clean α-Al2O3(0001) surface, surface Al atom (bonded to 3 O, and to O of the adsorbate; 0.4 Å above the adsorbate-free surface's top heavy atom) beside reacted CF3COOH (split into C2F3O2 (on Al) and H (on O)), 0.73 nm⁻² coverage by HSE06 ΔSCF on r²SCAN+rVV10 geometries (remark: its lab check passed, but had no case like this; its calibration, in a metal, may not carry over; other products may be lower) => Al 2p3/2 core-electron binding energy (CEBE) from the adsorbate-free substrate's vacuum level on a scale anchored to one measured line 78.44 eV
pristine NiAl (110) facet, surface Al atom (bonded to 6 Ni and 4 Al, and to O of the adsorbate; 0.1 Å above the adsorbate-free surface's top heavy atom; one of 4 alike) beside reacted O2 (split into 2 × O (on Al and Ni)), 1.08 nm⁻² coverage by r²SCAN ΔSCF on r²SCAN+rVV10 geometries (remark: its lab check passed, but had no case like this; its calibration, in a metal, may not carry over; other products may be lower) => Al 2p3/2 binding energy (referenced to the Fermi level, calibrated to one measured line) 72.71 eV
bare RuAl(110), surface Al atom (bonded to 6 Ru and Al, and to F of the adsorbate; 0.2 Å above the adsorbate-free surface's top heavy atom; one of 2 alike) beside intact adsorbed WF6, coverage 1.00 per nm² by PBEsol ΔSCF on r²SCAN+rVV10 geometries (remark: its lab check passed, but had no case like this; partly dissociated, with a bond stretched by over 18%; its calibration, in a metal, may not carry over; at best metastable, as a reacted form is lower) => Al 2p3/2 binding energy (referenced to the Fermi level, calibrated to one measured line) 72.44 eV
bare AlN(10-10), Al atom (bonded to 2 C and Cl, and to N of the surface) of intact adsorbed AlMe2Cl, coverage 1.08 per nm² by r²SCAN ΔSCF on r²SCAN+rVV10 geometries (remark: its lab check passed, but had no case like this; its calibration, in a metal, may not carry over; at best metastable, as a reacted form is lower) => Al 2p3/2 core-electron binding energy (CEBE) from the adsorbate-free substrate's vacuum level on a scale anchored to one measured line 79.53 eV
α-cristobalite SiO2 (101) with silanol number αOH = 4.9 nm⁻² (single silanols), Al atom (in C2H6Al; bonded to 2 C, and to O of the surface) of the adsorbed product of the step O-SiMe3* + Al2Me6 → O-Al2Me5* + SiMe4 (earlier: SiMe3(NMe2) binds at O-H and loses NMe2 as HNMe2), 0.61 nm⁻² coverage by PBEsol ΔSCF on r²SCAN+rVV10 geometries (remark: its lab check passed, but had no case like this; its calibration, in a metal, may not carry over; the product may have lower forms) => Al 2p3/2 core-electron binding energy (CEBE) from the adsorbate-free substrate's vacuum level on a scale anchored to one measured line 78.76 eV
clean amorphous InGaZnO4, Al atom (bonded to O and 2 C, and to O of the surface) of intact adsorbed AlMe2(OiPr), 0.86 nm⁻² coverage by PBEsol ΔSCF on r²SCAN+rVV10 geometries (remark: its lab check passed, but had no case like this; one small patch, and a learned potential made the glass; its calibration, in a metal, may not carry over) => Al 2p3/2 core-electron binding energy (CEBE) from the adsorbate-free substrate's vacuum level on a scale anchored to one measured line 78.43 eV
clean Ru(0001), Al atom (bonded to 2 C, and to 3 Ru of the surface) of intact adsorbed AlHMe2, 0.99 nm⁻² coverage by PBEsol ΔSCF on r²SCAN+rVV10 geometries (remark: its lab check passed, but had no case like this; its calibration, in a metal, may not carry over; at best metastable, as a reacted form is lower) => Al 2p3/2 binding energy (referenced to the Fermi level, calibrated to one measured line) 72.36 eV
amorphous HfO2 with 6.7 OH per nm², Al atom (bonded to 3 C, and to O of the surface) of intact adsorbed AlMe3, coverage 0.84 per nm² by r²SCAN ΔSCF on r²SCAN+rVV10 geometries (remark: its lab check passed, but had no case like this; one small patch, and a learned potential made the glass; its calibration, in a metal, may not carry over; a bond of the surface opens) => Al 2p3/2 core-electron binding energy (CEBE) from the adsorbate-free substrate's vacuum level on a scale anchored to one measured line 77.16 eV
bare Al(111), surface Al atom (bonded to 9 Al, and to Cl of the adsorbate; 0.2 Å above the adsorbate-free surface's top heavy atom; one of 2 alike) beside intact adsorbed AlCl3, coverage 0.91 per nm² by r²SCAN ΔSCF on r²SCAN+rVV10 geometries (remark: its lab check passed, but had no case like this) => Al 2p3/2 binding energy (referenced to the Fermi level, calibrated to one measured line) 73.04 eV, Al 2p3/2 chemical shift referenced to the substrate's own Al 2p3/2 line 0.39 eV, initial-state part of BE(Al 2p3/2) − BE(substrate Al 2p3/2) 0.45 eV, Al 2p3/2 final-state shift vs. the substrate line -0.06 eV